Ag3Au4 (I4/mmm) was studied in r2SCAN meta-GGA, where its interband ε2 at 3 eV equals 6.0 and its interband ε2 at 5 eV equals 4.1.
AlIrLa (Pnma) was studied in r2SCAN meta-GGA, where its atomic volume equals 20.9 Å3/atom.
Within r2SCAN meta-GGA, Cr3Sc2Si4 (P41212) is found to have a closest Cr–Si contact distance of 2.42 Å and a closest Sc–Si contact distance of 2.67 Å.
Within r2SCAN meta-GGA, CdDyGa (P-62m) is found to have an absorption cross section per unit volume of a small sphere in water from 400 to 700 nm of 11 μm²/μm³ and an absorption cross section per unit volume of a small sphere in water from 700 to 1350 nm of 3.8 μm²/μm³.
Within r2SCAN meta-GGA, Cu3Hf4Ir (Pmmm) is found to have a N(EF) of 0.88 per eV per atom.
IrSn6Sr2 (Amm2) was studied in r2SCAN meta-GGA, where its Drude plasma frequency equals 3.98 eV, its rms band velocity at the Fermi level equals 5.94 ×10⁵ m/s, its bulk resistivity × electron mean free path equals 20.5 ×10⁻¹⁶ Ω m², its minimum plasma frequency equals 1.62 eV, its Drude plasma energy (maximum over directions) equals 4.78 eV and its product of resistivity and electron mean free path along the most favourable axis equals 14.3 ×10⁻¹⁶ Ω m².
Within r2SCAN meta-GGA, Zr2TiNbO (P4/mmm) is found to have an elastic modulus c11 of 233 GPa, an elastic modulus c12 of 95.7 GPa, an elastic modulus c13 of 115 GPa, an elastic modulus c33 of 271 GPa, an elastic modulus c44 of 73.6 GPa and an elastic modulus c66 of 60.7 GPa.
Within r2SCAN+rVV10, AuInBi (C2/m) is found to have a hyperbolic spectral bandwidth Δ(ħω) of 0.00 eV and an average interband contribution to Im(ε) in the 800–2500 nm range of 58.